amorphous SiO2 with 4.1 OH per nm², reaction Mo(MeCp)(CO)2(NO) → Mo(MeCp)(CO)(NO)* + CO (Mo(MeCp)(CO)2(NO) = dicarbonyl(methylcyclopentadienyl)(nitrosyl)molybdenum) at a full inhibitor layer of acetic acid (bound by AcOH + OH* → C2H3O2* + H2O; 3.4 per nm²), 1.45 nm² cell
functional: rev-vdW-DF2//r2SCAN+rVV10
remark: not checked against measurements; an unconfirmed saddle; one patch of a glass that a learned potential made; the slab has a lower form
transition-state energy relative to the separated reactants: 1.43 eV
activation barrier from the adsorbed state: 2.05 eV
inhibitor-induced shift in transition-state energy (inhibited minus uninhibited surface, each at its best site): 0.52 eV

amorphous HfO₂ with 6.7×10¹⁴ OH/cm², reaction [C4H9S]* + HfCp(OMe)3 → OMe* + [C4H9S]Hf(C5H5)(OMe)2 (HfCp(OMe)3 = (cyclopentadienyl)trimethoxohafnium) at a full inhibitor layer of butanethiol (bound by BuSH + OH* → C4H9S* + H2O; 3.3 per nm²), slab cell with a surface area of 1.19 nm²
functional: optB88-vdW//r2SCAN+rVV10
remark: not checked against measurements; from a constrained structure, not a true saddle; one patch of a glass that a learned potential made
transition-state energy relative to the separated reactants: -0.59 eV
activation barrier from the adsorbed state: 0.37 eV

bare Ru(0001) slab, reaction Hf(NMe2)4 → C8H23HfN4* + H* (by C-H scission; Hf(NMe2)4 = tetrakis(dimethylamido)hafnium) at a full inhibitor layer of CF3C2H4SH (bound by CF3C2H4SH → C3H4SF3* + ½ H2; 5.7 per nm²), less one molecule per cell,, slab cell with a surface area of 1.57 nm²
functional: optB88-vdW//r2SCAN+rVV10
remark: not checked against measurements; an unconfirmed saddle; the reference layer relaxed to a lower form
transition-state energy relative to the separated reactants: 0.97 eV
activation barrier from the adsorbed state: 1.72 eV
inhibitor-induced shift in transition-state energy (inhibited minus uninhibited surface, each at its best site): 3.70 eV

bare W(110), reaction MoO2Cl2 → MoO2Cl2* (between the inhibitors) at a full inhibitor layer of ethanol (bound by EtOH → C2H5O* + ½ H2; 6.7 per nm²), less one molecule per cell,, 1.48 nm² cell
functional: rev-vdW-DF2//r2SCAN+rVV10
remark: not checked against measurements; the inhibitors move aside, over an unknown barrier; the reference layer relaxed to a lower form; the top may be a constrained point on the way into the layer
transition-state energy relative to the separated reactants: -0.15 eV

bare Cu(110) slab, reaction Hf(NMe2)4 → C8H23HfN4* + H* (by C-H scission; Hf(NMe2)4 = tetrakis(dimethylamido)hafnium) at a full inhibitor layer of aniline (bound by aniline → C6H6N* + ½ H2; 3.7 per nm²), less one molecule per cell,, slab cell with a surface area of 1.08 nm²
functional: optB88-vdW//r2SCAN+rVV10
remark: not checked against measurements
transition-state energy relative to the separated reactants: -0.95 eV
activation barrier from the adsorbed state: 0.62 eV
adsorbed-product state energy with respect to the isolated reactants: -0.98 eV

bare (100) face of TiN, reaction Mo(MeCp)(CO)2(NO) → O* + C8H7MoNO2* (Mo(MeCp)(CO)2(NO) = dicarbonyl(methylcyclopentadienyl)(nitrosyl)molybdenum) at a full inhibitor layer of aniline (bound by aniline → C6H6N* + ½ H2; 4.5 per nm²), slab cell with a surface area of 1.78 nm²
functional: r2SCAN+rVV10
remark: not checked against measurements; from a constrained structure, not a true saddle
transition-state energy relative to the separated reactants: 2.95 eV
inhibitor-induced shift in transition-state energy (inhibited minus uninhibited surface, each at its best site): 5.46 eV